compound; functional; remark; result
BiOCl on SiH; r²SCAN+rVV10; -; "binding energy 7.84 meV/Å²; spacing 2.61 Å; interface dipole -0.0231 eV"
cubic BeS(110) on tetragonal CuInS₂(101); r²SCAN+rVV10 with HSE06 band edges; -; "valence offset (film less substrate) -1.85 eV; conduction offset (film less substrate) 1.04 eV"
cubic ScAl₃(110) on a cubic BN(110) substrate; r²SCAN+rVV10; -; "shortest distance across 2.04 Å; interface dipole -0.980 eV"
Pd on top of InAs(110); r2SCAN; -; interface energy -1.30 J/m²
cubic SrTe(100) on a hexagonal ZnO(101̄0) substrate; r²SCAN+rVV10; -; "work of separation 0.889 J/m²; shortest distance across 2.43 Å; interface dipole -0.936 eV"
film of cubic K(110) on cubic Y₂O₃(110); r²SCAN+rVV10 with HSE06 band edges; this method failed a lab check: a barrier's change between two metals on one substrate; "electron barrier 1.20 eV; hole barrier 4.48 eV"
hexagonal MoP(101̄0) on a HfO₂(100) [Pca2₁] substrate; r²SCAN+rVV10; this method failed a lab check: work of separation; work of separation 0.797 J/m²
trigonal SrMg₂N₂(0001) on a hexagonal MoSe₂(0001) substrate; r²SCAN+rVV10; -; "work of separation 0.517 J/m²; shortest distance across 2.82 Å; interface dipole -0.729 eV"
orthorhombic Ni₂Si(100) on a tetragonal Pd₄S(001) substrate; r²SCAN+rVV10; -; "work of separation 3.90 J/m²; shortest distance across 2.33 Å; contact potential 0.0303 eV"
monolayer WS₂ stacked on monolayer GeH; r²SCAN+rVV10; -; "binding energy 10.1 meV/Å²; spacing 2.66 Å; interface dipole 0.000995 eV"
orthorhombic ZnO₂H₂(010) on a hexagonal MoTe₂(0001) substrate; r²SCAN+rVV10; -; "work of separation 0.389 J/m²; shortest distance across 2.88 Å; interface dipole 0.733 eV"
Ag with Si in solid solution (650 K); r2SCAN; -; "free energy of segregation to grain boundaries -0.508 eV; segregation energy at the deepest site -0.651 eV; volume added per dissolved atom -2.76 Å³"
delta-HfN; r²SCAN+rVV10; -; "work of adhesion to Mg(0001) by r2SCAN+rVV10 1.43 J/m²; energy of the interface with Mg(0001) by r2SCAN+rVV10 1.23 J/m²; wetting ratio with Mg(0001) by r2SCAN+rVV10 1.012"
orthorhombic ZrGe₂(010) on an orthorhombic BaTiO₃(010) substrate; r²SCAN+rVV10; this method failed a lab check: work of separation; work of separation 1.58 J/m²
Fm-3m LaS(100) on Cm AlGa3N4(010) [wurtzite (11-20)]; r²SCAN+rVV10; this method failed a lab check: work of separation; work of separation 1.22 J/m²
a-Ti₀.₈Ga₀.₂O₁.₉/GaN heterojunction; r²SCAN with hybrid band edges; "a learned potential made the glass; this method failed a lab check: barrier for electrons"; electron barrier 0.649 eV